DFT results

RPBE at r2SCAN's lattice predicts that the silicon-carbon pair ($\mathrm{Si_{C}}$–$\mathrm{C_{Si}}$) in 4H-carborundum (4H host, defect with charge 0 and Cs point-group symmetry) has an average C–C bond length over 3 bonds to the defect C of 1.648 Å and a d(Si–C) at the defect of 1.851 Å.